DFT results

| Crystal | Space group | Method | Remark | E_f [eV per atom] | measured |
|---|---|---|---|---|---|
| Ta2W2MoN5 | P3m1 | AM05 | - | -0.88 | - |
| La2Zn2I | P-6m2, no. 187 | HSE06 hybrid DFT | doubtful: it includes the strain energy of another functional's geometry | -0.78 | - |
| NbW3Ti2C3 | P3m1, no. 156 | DFT (PBEsol) | - | -0.43 | - |
| Pt7Cu | Fm-3m, no. 225 | HSE06 hybrid DFT | doubtful: it includes the strain energy of another functional's geometry | -0.12 | - |
| SrIr2P2 | P3221, no. 154 | DFT (PBEsol) | - | -0.94 | - |
| VMn2 | I4/mmm, no. 139 | DFT-LDA | - | -0.13 | - |
| W3TiCN3 | P4mm, no. 99 | HSE06 hybrid DFT | doubtful: it includes the strain energy of another functional's geometry | -0.30 | - |
| SrMn2Cl6 | P-31m, no. 162 | HSE06 hybrid DFT | - | -1.96 | - |
| AgCuAlTe3 | P1, no. 1 | SevenNet-l3i5 (machine-learned potential) | - | -0.24 | - |
| Mg2ZnCd3Se3Te3 | Cm, no. 8 | DFT-LDA | doubtful: it includes the strain energy of another functional's geometry | -0.61 | - |
| RuPSe | P21/c, no. 14 | DFT-LDA | doubtful: it includes the strain energy of another functional's geometry | -0.55 | - |
| MoNi2Ga | P4/mmm | MACE-MPA-0 (machine-learned potential) | - | -0.20 | - |
| BaSrCu2 | P4/mmm | rSCAN | doubtful: it includes the strain energy of another functional's geometry | 0.11 | - |
| LiCN | Pmmn | HSE06 hybrid DFT | - | -0.24 | LiCN (Pnma): formation enthalpy -121 kJ/mol |
| KYIn2I3Cl3 | P1, no. 1 | BEEF-vdW | - | -1.57 | - |
| HfZrO | P3m1, no. 156 | r2SCAN meta-GGA | - | -1.89 | - |
| BaCaB2O5 | C2, no. 5 | r2SCAN meta-GGA | - | -2.96 | - |
| Sc2Ag2C | R-3m, no. 166 | r2SCAN meta-GGA | - | -0.39 | - |
| PdSnTe2 | R-3m, no. 166 | PET-OMAD-S (machine-learned potential) | - | -0.28 | - |
| RuCu2Al2 | Cm, no. 8 | DFT-LDA | doubtful: it includes the strain energy of another functional's geometry | -0.28 | - |
| SrSnS3 | Pnma, no. 62 | vdW-DF2 | - | -1.19 | - |
| TiPtAg | I4mm, no. 107 | MACE-MPA-0 (machine-learned potential) | - | -0.50 | - |
| CaCoSn | P4/nmm, no. 129 | HSE06 hybrid DFT | - | -0.46 | - |
| Nb4C3 | R3m, no. 160 | r2SCAN meta-GGA | - | -0.64 | - |